{"compound": "Sr₂Zn", "space_group": "Pnma", "method": "r²SCAN", "ħω_p [eV]": 2.04, "square root of the mean-square Fermi velocity [×10⁵ m/s]": 2.71, "ρ_0λ product [×10⁻¹⁶ Ω m²]": 35.0, "smallest principal plasma frequency [eV]": 1.47, "ω_p,max [eV]": 2.72, "product of bulk resistivity and mean free path (ρ_0λ) along the optimal axis [×10⁻¹⁶ Ω m²]": 21.8}
{"compound": "Y5ScP6", "space_group": "C2/m", "method": "r²SCAN", "mean net atomic charge of Y from Bader analysis [e]": 1.85, "mean net atomic charge of Sc from Bader analysis [e]": 1.75, "mean net atomic charge of P from Bader analysis [e]": -1.84}
{"compound": "CaRuPd₂Ga₄", "space_group": "R-3m", "system": "ruthenium-99 Mössbauer spectra", "method": "r²SCAN", "ruthenium isomer shift referenced to metallic ruthenium [mm/s]": -0.58, "eQV_zz(Ru) [mm/s]": 0.03}
{"compound": "Co₇Ga₃", "space_group": "C2/m", "method": "r²SCAN", "ħω_p [eV]": 5.40, "square root of the mean-square Fermi velocity [×10⁵ m/s]": 5.21, "ρ_0λ product [×10⁻¹⁶ Ω m²]": 11.8, "smallest principal plasma frequency [eV]": 4.98, "ω_p,max [eV]": 5.77, "product of bulk resistivity and mean free path (ρ_0λ) along the optimal axis [×10⁻¹⁶ Ω m²]": 9.17}
{"compound": "C₄H₁₀Cu₂I₂N₂", "space_group": "C2/c", "method": "r2SCAN+rVV10", "stiffness coefficient c11 [GPa]": 20.5, "stiffness coefficient c12 [GPa]": 15.3, "stiffness coefficient c13 [GPa]": 6.8, "stiffness coefficient c22 [GPa]": 45.3, "stiffness coefficient c23 [GPa]": 16.4, "stiffness coefficient c33 [GPa]": 32.7}
{"compound": "LaMg₈Pd₄", "space_group": "I4/mmm", "method": "r²SCAN", "mean net atomic charge of La from Bader analysis [e]": 1.17, "mean net atomic charge of Mg from Bader analysis [e]": 1.24, "mean net atomic charge of Pd from Bader analysis [e]": -2.78}
{"compound": "SrPtGa3", "space_group": "Cmcm", "method": "r²SCAN", "ħω_p [eV]": 4.01, "square root of the mean-square Fermi velocity [×10⁵ m/s]": 6.81, "ρ_0λ product [×10⁻¹⁶ Ω m²]": 22.3, "smallest principal plasma frequency [eV]": 3.71, "ω_p,max [eV]": 4.22, "product of bulk resistivity and mean free path (ρ_0λ) along the optimal axis [×10⁻¹⁶ Ω m²]": 21.1}
{"compound": "Ba₄PtTi₂O₁₀", "space_group": "Cmce", "method": "r²SCAN", "bulk-to-shear modulus ratio": 2.10, "longitudinal elastic wave velocity (v_l) [km/s]": 5.06, "shear sound velocity [km/s]": 2.73, "average sound speed v_avg [km/s]": 3.05, "θ_D [K]": 368, "theoretical minimum κ_L [W/m-K]": 0.96}